Computed values

C₁₀H₁₆N₁₀S₂Zn [#15] was studied in r2SCAN+rVV10, where its H 1s PDOS per atom integrated over occupied states equals 0.6, its occupied H 1s band centre relative to the VBM equals -5.35 eV, its S 3p PDOS per atom integrated over occupied states equals 4.3 and its occupied S 3p band centre relative to the VBM equals -1.45 eV.
Tb₂ReC₂ [#62] was studied in r²SCAN, where its bulk modulus equals 130 GPa.
Ho2Co3Si5 [C2/c] was studied in r²SCAN, where its bulk modulus equals 151 GPa.
Within r2SCAN+U shifted to the HSE06 gap, YFeF₅ [#15] is found to have a long-wavelength limit of the optical refractive index n∞ of 1.48, a high-frequency dielectric constant of 2.18, a n(589 nm) of 1.49, an optical birefringence (λ → ∞) of 0.011, a Δn at 589 nm of 0.012 and a Vd of 73.
Within r²SCAN, LaCu₄Au [#216] is found to have an ε2 at 3 eV excluding the intraband (Drude) term of 13 and an ε2 at 5 eV excluding the intraband (Drude) term of 9.1.
Within r2SCAN+U+rVV10, Tl₂AgMnBr₆ [#12] is found to have an electronic density of states at the Fermi level N(EF) of 0.13 per eV per atom.
Within r2SCAN+rVV10, C18H8B2N4O4 [P-1] is found to have a bulk modulus of 13 GPa.
CePt2B [P6222] was studied in r²SCAN, where its magnetisation μ0M equals 0.17 T and its spin polarization at the Fermi level equals 27 %.
Within r²SCAN, Zr₂Pd₂P₃ [#12] is found to have a formation energy of -1.07 eV per atom.
Within r²SCAN, Zn₂(HPO₃)₂·5H₂O [#2] is found to have a shear elastic modulus of 11.8 GPa, an E of 30.8 GPa, a Poisson ratio of 0.31, a density ρ of 2.38 g/cm³, a B of 24.9 GPa and an elastic anisotropy (universal index) of 1.6.
Rb3Li2GaMo4O16 [I-42d] was studied in r²SCAN, where its convex hull distance ΔE_hull equals 9 meV/atom, its cohesive energy of the solid equals 5.17 eV per atom and its density ρ equals 3.91 g/cm³.
Within r²SCAN, Ba₂Pd₆As₃ [#189] is found to have a magnitude of the As quadrupole coupling constant of 44.7 MHz and a highest zero-field quadrupole resonance frequency of the As nuclei of 22.7 MHz.
Within r²SCAN, YRu₂RhB [#123] is found to have a real part of the relative permittivity at 633 nm of 4.9 and an ε2 at 633 nm of 13.
VRhPd [#63] was studied in r²SCAN, where its bulk modulus equals 218 GPa.
Within r2SCAN+rVV10, La₂YScSb₄ [#10] is found to have a formation energy of -1.37 eV per atom.
Mg₂RhBi₂ [#141] was studied in r2SCAN+rVV10, where its dNN(Mg–Rh) equals 2.65 Å and its dNN(Rh–Bi) equals 2.79 Å.
Within r²SCAN, KCaRhH6 [F-43m] is found to have a bulk modulus of 39 GPa.
Within r²SCAN, Sr3Ni6Si2P4 [Immm] is found to have an ε2 at 0.5 eV excluding the intraband (Drude) term of 67, an ε2 at 0.75 eV excluding the intraband (Drude) term of 34, an ε2 at 1 eV excluding the intraband (Drude) term of 27, an ε2 at 1.25 eV excluding the intraband (Drude) term of 21, an ε2 at 1.5 eV excluding the intraband (Drude) term of 15 and an ε2 at 2 eV excluding the intraband (Drude) term of 9.1.
Within r²SCAN, Ti4Ni2C [Fd-3m] is found to have a reflectance at a wavelength of 450 nm of 59 %, a reflectance at a wavelength of 550 nm of 49 %, a reflectance at a wavelength of 633 nm of 44 % and a reflectance at a wavelength of 650 nm of 44 %.
Ca₃Cu₈ [#229] was studied in r²SCAN, where its shear elastic modulus equals 32.8 GPa, its E equals 85.5 GPa, its Poisson ratio equals 0.30, its density ρ equals 5.68 g/cm³, its B equals 72.4 GPa and its elastic anisotropy (universal index) equals 0.03.
ScMn₃Si₂ [#191] was studied in r²SCAN, where its Sc 3d PDOS per atom integrated over occupied states equals 1.9, its barycentre of the filled part of the Sc 3d band referenced to the Fermi energy equals -1.84 eV, its Mn 3d PDOS per atom integrated over occupied states equals 5.8, its barycentre of the filled part of the Mn 3d band referenced to the Fermi energy equals -2.72 eV, its Si 3p PDOS per atom integrated over occupied states equals 3.2 and its barycentre of the filled part of the Si 3p band referenced to the Fermi energy equals -3.87 eV.
Within r²SCAN, CsKBiO₃ [#15] is found to have an average partial charge on cesium by Bader partitioning of 0.84 e, an average partial charge on potassium by Bader partitioning of 0.83 e, an average partial charge on bismuth by Bader partitioning of 2.04 e and an average partial charge on oxygen by Bader partitioning of -1.24 e.
Within r²SCAN, ZrPt9Sb2 [P4/mmm] is found to have an ε2 at 3 eV excluding the intraband (Drude) term of 20 and an ε2 at 5 eV excluding the intraband (Drude) term of 10.
Within r²SCAN, TiPd₈Al₂ [#12] is found to have a N_3d(EF) of Ti in states/(eV·Ti atom) of 1.44, a N_4d(EF) of Pd in states/(eV·Pd atom) of 0.25 and a N_3p(EF) of Al in states/(eV·Al atom) of 0.37.